{"compound": "Cu2CdPbS3Te", "space_group": "Cm", "method": "DFT-PBEsol", "formation enthalpy [eV atom⁻¹]": -0.26}
{"compound": "MoCo₄Al₅", "space_group": "P4/mmm, No. 123", "method": "AM05", "remark": "doubtful: it includes the strain energy of another functional's geometry", "formation enthalpy [eV atom⁻¹]": -0.50}
{"compound": "NaTl₂TaSe₄", "space_group": "I-42m, No. 121", "method": "DFT-r2SCAN", "formation enthalpy [eV atom⁻¹]": -0.87}
{"compound": "Hf4WSe8Te2", "space_group": "P3m1", "method": "rev-vdW-DF2", "formation enthalpy [eV atom⁻¹]": -0.98}
{"compound": "Hg2MgSSe2", "space_group": "P-3m1", "method": "DFT (LDA)", "formation enthalpy [eV atom⁻¹]": -0.49}
{"compound": "MgTiO₃", "space_group": "Cmcm, No. 63", "method": "DFT-r2SCAN", "formation enthalpy [eV atom⁻¹]": -3.16, "lab value": "MgTiO3 (R-3): formation enthalpy -3.2581 eV/atom (298 K)"}
{"compound": "Zr2Rh4NiPd", "space_group": "Cmmm", "method": "DFT-PBEsol", "formation enthalpy [eV atom⁻¹]": -0.67}
{"compound": "C₅H₄Br₂OS₂", "space_group": "C2/c, No. 15", "method": "rVV10", "formation enthalpy [eV atom⁻¹]": -0.24}